Computed values

Cs₂PbZn₂Se₃S [Cm] by DFT (PBEsol) => total (electronic + ionic) dielectric constant 16.4
hexagonal yttrium disilicide by HISS => lowest q = 0 optical phonon frequency ν_opt (minus sign if imaginary) 101.5 cm-1